Computed values

[HSE06@PBE] Ga3As2Sb(100) surface (space group C2), t_film = 12.4 Å: ionization potential (IP) = 5.06 eV
[HSE06@PBE] InTe (space group P63/mmc), nanosheet, N = 3 layers: ionization potential (IP) = 5.12 eV